formula, symmetry, method, remark, energy relative to the composition-weighted average of MgHgSn2As4 and MgHgSn2P4 in their I-4 forms [meV per atom]
MgHgSn2AsP3, No. 1, SCAN, doubtful: it includes the strain energy of another functional's geometry, 2.112